Q: What does DFT-r2SCAN give for an O atom (bonded to 2 In and 1 Zn; 3.95 Å from the defect) at interstitial H (charge -1; as a hydroxyl; nearest metals In at 2.4 Å, In at 2.5 Å, Zn at 2.6 Å, Zn at 2.8 Å and Ga at 3.1 Å) in low-density non-crystalline InGaZnO4 (mass density 5.24 g/cm³) (remark: not checked against measurements; a learned potential made the glass; metals trap two of the electrons, and in HSE06 such forms are almost never as stable as charge +1; includes a lasting rearrangement of the glass; without the cell's charged background, about 0.2 eV higher per unit of positive charge; with the core hole its sign may differ)?
A: The ΔE_B(O 1s, initial state) with respect to the pristine-film O average is -0.14 eV and the initial-state O 1s core-level binding energy shift relative to the same atom in the defect-free structure is -0.35 eV.